First-principles data

We ran r²SCAN on r²SCAN+rVV10 geometries on an unsupported 6-cation-layer (001) slab cleaved from ferroelectric o-HfO2 (Pca21) (polar axis c, 1×2 cell, with 2 × (OH⁻ added on the positive face and H⁺ added on the negative face), doped with 1 La for Hf and 1 interstitial H per 52 Å² cell, dopants in the middle layers) (remark: not checked against measurements) and found that its solution energy E_sol referenced to h-La2O3, H2O and m-HfO2 is 0.02 eV per La.